| Crystal | Space group | Theory | Result |
|---|---|---|---|
| CoFeRhSe4 | P4122 | r2SCAN meta-GGA | mean Bader basin volume (Co) 10.4 Å³; mean Bader basin volume (Fe) 14.8 Å³; mean Bader basin volume (Rh) 15.4 Å³; mean Bader basin volume (Se) 23.3 Å³ |
| CsHSO4 | P21/m | r2SCAN meta-GGA | mean Bader charge (Cs) 0.93 e; mean Bader charge (H) 0.66 e; mean Bader charge (S) 4.05 e; mean Bader charge (O) -1.41 e |
| CaCoSi2 | Cmcm | r2SCAN meta-GGA | mean Bader charge (Ca) 1.35 e; mean Bader charge (Co) -1.01 e; mean Bader charge (Si) -0.17 e |
| Mg6Pd2Pt | P-3m1 | r2SCAN meta-GGA | states at Fermi level with spin-orbit coupling 0.33 per eV per atom |
| Ca6In2NSe | Fm-3m | r2SCAN+rVV10 | electrons per atom (filled shells, Se 4p) 5.4; band centre from the valence band top (filled shells, Se 4p) -3.77 eV |
| HfMnRu2 | P4/mmm | r2SCAN meta-GGA | states at the Fermi level per eV per atom of its element (Hf 5d) 0.20; states at the Fermi level per eV per atom of its element (Mn 3d) 0.26; states at the Fermi level per eV per atom of its element (Ru 4d) 0.50 |
| Ni2Zn3In | P6/mmm | r2SCAN meta-GGA | wavelength (dip in reflectance) 720 nm; reflectance (dip in reflectance) 37 % |
| Tl2Pb(TeO3)2 | R-3m | r2SCAN+rVV10 | electron mass (in the ab plane) 1.1 m_e; electron mass (along c) 0.25 m_e |
| Ti2AlSb3 | P-4m2 | r2SCAN meta-GGA | elastic constant (C11) 186 GPa; elastic constant (C12) 68.3 GPa; elastic constant (C13) 46.3 GPa; elastic constant (C33) 193 GPa; elastic constant (C44) 66.2 GPa; elastic constant (C66) 103 GPa |
| CaLaAg4 | Imm2 | r2SCAN meta-GGA | bulk modulus 60 GPa |
| Sr5Pb4 | Pnma | r2SCAN meta-GGA | mean Bader basin volume (Sr) 23.4 Å³; mean Bader basin volume (Pb) 55.3 Å³ |
| SrRhAsO6 | P312 | r2SCAN shifted to the HSE06 gap | computed onset above band gap 0.00 eV; onset of direct absorption at 10 per μm 1.49 eV; efficiency of an ideal solar cell 0.5 μm thick by direct absorption 31.9 % |